HSE12s predicts that Mo<sub>3</sub>W<sub>2</sub>S<sub>4</sub>Se<sub>6</sub> in Cm has an orientationally averaged effective hole mass (harmonic average) of 0.746 m_e.
SOGGA gives Sc<sub>5</sub>RbTe<sub>7</sub>Se in Cm an orientationally averaged effective hole mass (harmonic average) of 0.225 m_e.
TM predicts that Li<sub>2</sub>FrAs in Pmmn (remark: doubtful) has an orientationally averaged effective hole mass (harmonic average) of 0.369 m_e.
TASK predicts that SrTeH<sub>2</sub>F<sub>4</sub> in P-1 (remark: doubtful) has an orientationally averaged effective hole mass (harmonic average) of 0.690 m_e.
r²SCAN gives ReRbKBr<sub>6</sub> in F-43m (remark: not the ground state) an orientationally averaged effective hole mass (harmonic average) of 1.859 m_e, a Hill shear modulus of 7.79 GPa, a polycrystalline Young's modulus (Hill) of 19.88 GPa, a maximum zone-centre phonon frequency ω<sub>max</sub> of the modelled cell of 214.4 cm⁻¹, a maximum spin magnetic moment on a single atom of 2.298 μB and a VRH Poisson's ratio of 0.275.
N12 predicts that K2MnI2Cl4 in I4/mmm has an orientationally averaged effective hole mass (harmonic average) of 1.544 m_e and a maximum spin magnetic moment on a single atom of 2.800 μB.
r²SCAN predicts that a sheet of In3Ga5Se4S4 in Pm (1 layer) has an orientationally averaged effective hole mass (harmonic average) of 2.915 m_e.
r2SCAN-L gives AlInCu<sub>2</sub>Te<sub>4</sub> in I-4 an orientationally averaged effective hole mass (harmonic average) of 0.239 m_e.
r²SCAN predicts that ordered PbS<sub>0.6</sub>Te<sub>0.4</sub> in R-3m has an orientationally averaged effective hole mass (harmonic average) of 0.170 m_e.
r2SCAN+D3(BJ) predicts that a nanosheet of La<sub>2</sub>GeI<sub>2</sub> in R-3m (2 monolayers) (remark: doubtful) has an orientationally averaged effective hole mass (harmonic average) of 0.432 m_e.
r²SCAN gives B<sub>5</sub>PAs<sub>2</sub>Sb<sub>2</sub> in Imm2 an orientationally averaged effective hole mass (harmonic average) of 0.220 m_e.
TASK predicts that In<sub>2</sub>AlGa<sub>3</sub>Sb<sub>3</sub>As<sub>3</sub> in P1 has an orientationally averaged effective hole mass (harmonic average) of 0.115 m_e and a median optical excitation energy of 4.342 eV.